amorphous InGaZnO4, Zn atom (neighbours O at 2.00, 2.02, 2.03 and 2.44 Å; H at 1.59 Å; nearest metal Zn at 2.85 Å; 1.59 Å from the defect) at interstitial H (charge -1; as H on metal; nearest metals Zn at 1.6 Å, In at 2.1 Å, Zn at 2.8 Å, In at 3.0 Å and Ga at 3.3 Å) by LAK ΔSCF on r2SCAN geometries (remark: not checked against measurements; a learned potential made the glass; usually not the lowest form at this charge; without the cell's charged background, about 0.2 eV higher per unit of positive charge) → Zn 2p XPS binding energy shift vs. the mean over Zn atoms in the defect-free film 0.08 eV